DFT results

Calculations on FeLi₄N₂ (P1̄) (at T = 300 K) with r2SCAN yield a κ_lat (a axis) of 3.8 W m⁻¹ K⁻¹, a κph ∥ b of 3.2 W m⁻¹ K⁻¹ and a lattice thermal conductivity along the c axis of 4.2 W m⁻¹ K⁻¹.